Calculated properties

Formula; Symmetry; Case; Theory; Remark; Near-Fermi-level density of states (DOS, window half-width ≈ 0.4 eV) [states/eV per atom]
ScPdNiGa; F-43m; Ta substituting for Sc, 1 in 8; WC; -; 0.598
Pd3S; Cmcm; Sb_Pd center (10-fold site), 2.08% Sb substitution; HISS; doubtful: the average over energy may be far from the value at the Fermi level itself, and can even change the other way; 0.278
Y2CuAl7; P4mm; neutral Al_Y center (next to 16 Al), calculated in a cell of 30 atoms; r²SCAN; -; 0.323
Hf4SiN2; Cmcm; In_Si center, on 1 of 4 sublattice sites; r2SCAN+SOC; -; 0.362
LaPdZn; P31m; Hf_La center, on 1 of 9 sublattice sites; BEEF-vdW; -; 0.708
MoReSn2S8; P-6m2; Al_Sn center, 25% Al substitution; rVV10; -; 0.358
Nb3WAl2C2; P3m1; Si_C center (next to 6 Nb), on 1 of 8 sublattice sites; r2SCAN+SOC; -; 0.374
Mg2LaAs2; P-3m1; K_La center, on 1 of 9 sublattice sites; PBEsol; -; 0.325